Calculated properties

[r²SCAN] 4H-carborundum, interstitial Rh, net spin 1 μB at charge 0 and 0 μB at charge -1 (remark: the carrier changes its orbital on the way; from an extrapolated curve; such barriers missed their lab check, and real ones can be far lower): Eb,p (classical, CC diagram, q = -1 before capture) = 0.34 eV